Computed values

Calculations on monoclinic W₂ReSSe₅ (Cm) (under biaxial strain of -3% in the (001) plane) with r2SCAN+D3(BJ) yield a d_max from Re to its first coordination shell of 2.521 angstrom and an out-of-plane strain ε⊥ for the (001) orientation of 2.185 %.